Simulation summary

crystal & space group & case & functional & result \\
\hline
PdTl2F6 & P-3m1 & - & r²SCAN+SOC & directionally averaged hole effective mass (harmonic mean) 1.583 m0 \\
(100)-oriented Y$_{2}$Se$_{2}$Te surface & Immm, #71 & slab thickness = 8.4 Å & HSE & E$_{vac}$ − E$_{VBM}$ 5.03 eV \\
Sc$_{6}$MnAs$_{2}$ & - & (10-10)-oriented slab, film thickness ~12 Å, plane indexed on the ordered lattice & GGA-PBEsol & DOS near E$_{F}$ (about ±0.2 eV) 0.885 states/eV per atom \\
(100)-oriented Fe$_{2}$Pd$_{8}$Ag surface & C2/m, #12 & slab thickness = 6.6 Å & r²SCAN & work function 4.46 eV \\
CoOsF$_{6}$ & R-3, #148 & - & GGA-PBEsol & modulus of rigidity (Hill average) 22.01 GPa; Young's modulus E in the Hill approximation 46.31 GPa; elastic constant C$_{11}$ 41.89 GPa; elastic constant C$_{12}$ -12.51 GPa; elastic constant C$_{13}$ 15.72 GPa; elastic constant C$_{33}$ 56.60 GPa \\
Ta$_{3}$NbN$_{5}$ & Cm, #8 & - & PET-MAD-S 1.6 (machine-learned potential) & transverse sound velocity v$_{t}$ of the polycrystalline aggregate 3.316 km/s; Θ$_{D}$ (elastic) 491.8 K \\
La$_{2}$Ir$_{4}$ZnGe$_{3}$ & P-4m2, #115 & neutral vacancy on the lanthanum sublattice (V$_{La}$), supercell size: 30 atoms & vdW-DF-C09 & DOS near E$_{F}$ (about ±0.4 eV) 0.502 states/eV per atom \\
SrPb2O2Cl2 & C2/m & neutral Pb-on-Sr antisite, 28-atom cell & rVV10 & calculated largest E$_{g}$ near the Fermi energy 2.063 eV; calculated occupied-unoccupied gap 2.063 eV \\